Computed values

PBEsol+D3(BJ) run on Ca₄SbBr₅ (space group C2/m, no. 12) finished: harmonic mean of the directional hole effective masses = 0.547 m0
DFT (PBEsol) run on ilmenite-type ZnSnO3 (space group R-3), -1% uniaxial strain along [0001] finished: harmonic mean of the directional hole effective masses = 2.602 m0, strain energy = 0.669 meV/atom, uniaxial stress (tension positive) = -1.683 GPa
SCAN run on Ba₃Ga₂O₆ (space group I4/mmm, no. 139), pressurized to 10 GPa finished: harmonic mean of the directional hole effective masses = 1.178 m0
MGGAC run on CTe₂ (carbon ditelluride) (space group Pa3̄, no. 205) finished: harmonic mean of the directional hole effective masses = 0.697 m0
DFT-LDA run on MgGeF₆ (magnesium hexafluorogermanate) (space group P3̄1c, no. 163) (remark: doubtful) finished: harmonic mean of the directional hole effective masses = 7.321 m0
DFT (PBEsol) run on CuH₃NBr (space group P2₁, no. 4) (remark: doubtful) finished: harmonic mean of the directional hole effective masses = 1.806 m0
DFT-LDA run on C₁₈H₁₄O₂S₂ (space group P1̄, no. 2) finished: harmonic mean of the directional hole effective masses = 1.732 m0
r2SCAN meta-GGA run on SrPb₂Br₆ (space group R3̄m, no. 166) finished: harmonic mean of the directional hole effective masses = 1.870 m0
r2SCAN meta-GGA run on C₆H₅NSe₃ (space group P2₁/m, no. 11), pressurized to 1 GPa finished: harmonic mean of the directional hole effective masses = 1.817 m0
DFT-LDA run on Y₅Ga₃N₈ (space group C222, no. 21) finished: harmonic mean of the directional hole effective masses = 0.433 m0
r2SCAN meta-GGA run on Ba₄PbO₅ (space group I4, no. 79) (remark: doubtful) finished: harmonic mean of the directional hole effective masses = 1.404 m0
DFT (PBEsol) run on LaInS₂ (space group R3̄m, no. 166), (0001) in-plane biaxial strain of -3% finished: harmonic mean of the directional hole effective masses = 0.346 m0, strain energy = 11.50 meV/atom, half-trace of the in-plane stress tensor (compression negative) = -2.152 GPa
DFT (PBEsol) run on Ba₅Bi₂O₂ (space group P4/mmm, no. 123) (remark: doubtful: the gap is so narrow that the bands may be inverted) finished: harmonic mean of the directional hole effective masses = 0.147 m0
r2SCAN meta-GGA run on LiAl₂NbO₆ (space group R3, no. 146) finished: harmonic mean of the directional hole effective masses = 2.314 m0
rev-vdW-DF2 run on BiSe₂ (bismuth diselenide) (space group C2/m, no. 12), uniaxial [010] strain of -2.4% finished: harmonic mean of the directional hole effective masses = 0.220 m0, strain energy = 2.852 meV/atom, uniaxial stress (tension positive) = -1.363 GPa
r2SCAN meta-GGA run on CdMgSe2 (space group Cmc21) finished: harmonic mean of the directional hole effective masses = 0.491 m0